[PBEsol] cubic WO₃ (No. 221), (001)-plane biaxial strain: +0.5% (remark: doubtful): lowest optical phonon at the zone centre (negative if imaginary) = -321.4 cm⁻¹
[PET-OMat-S (machine-learned potential)] rhombohedral Ga₄In₃Sb₇ (No. 160): lowest optical phonon at the zone centre (negative if imaginary) = 21.25 cm⁻¹
[rev-vdW-DF2] rhombohedral AgBiNCl (No. 160), at p = 0.5 GPa: volume = 19 Å³/atom
[PBE] rhombohedral Ag₂Cu₃NiSn₂ (No. 160), at p = 1.5 GPa: volume = 16 Å³/atom
[GLLB-SC] InAl3N4 (P3m1), at 15 GPa: theoretical band gap = 2.8 eV
[MACE-MPA-0 (machine-learned potential)] hcp Sc (P63/mmc), +2.25% biaxial strain in the (10-10) plane: lowest optical phonon at the zone centre (negative if imaginary) = 129.9 cm⁻¹
[r²SCAN] tetragonal Nd₂NiO₄ (No. 139) (remark: not the ground state; doubtful): density of states within about 0.2 eV of the Fermi level = 0.274 states/eV per atom, spin polarisation near the Fermi level = 100 %
[PET-MAD-S 1.6 (machine-learned potential)] SnGeBi2Te5 (Cm), +3.6% uniaxial strain along [100]: volume = 35 Å³/atom
[PBE] hexagonal AuAlSe₂ (No. 194): density = 6.703 g/cm³, mean distance to the nearest neighbour = 2.469 Å, lattice constant a = 3.802 Å, lattice constant c = 15.11 Å, mean distance from the Se site to its 4 nearest neighbours = 2.539 Å
[HSE06] rhombohedral HfGeO₄ (No. 166): theoretical smallest direct gap = 3.469 eV
[r²SCAN] orthorhombic CaCO₃ (No. 62), (001)-plane biaxial strain: +1.6%: mean electron effective mass = 1.37 m_e
[PBE] CoSe (P63/mmc), at 3 GPa: density of states within about 0.2 eV of the Fermi level = 0.971 states/eV per atom, mean Fermi velocity = 3.427 10⁵ m/s